Simulation summary

NbAs (space group I4_1md, no. 109), free-standing (112) slab, 1.13 nm thick,, 10 atomic layers thick, inequivalent surfaces, Nb-terminated top covered by an ordered oxygen overlayer at 3.2 atoms nm⁻² by DFT-r2SCAN (remark: magnetic here, unlike the bulk, perhaps spuriously; functionals differ widely on its moments) -> maximum atomic magnetic moment 0.73 μ_B, minimum atomic magnetic moment m_min (negative when opposite to the largest moment) -0.03 μ_B, sum of local magnetic moments per 21-atom cell 1.60 μ_B